Computed values

BaPRb (space group F-43m, #216) | DD-RSH-CAM | theoretical band gap: 1.91 eV
Cd2SSeTe2Zn2 (space group P-4, #81), 2 + 2 superlattice | HSE | theoretical band gap: 1.87 eV